We ran PET-OMat-S+D3(BJ) (machine-learned potential) on ScInGa2O6 (space group P3m1, trigonal) and found that its atomic volume is 11.8 Å3/atom.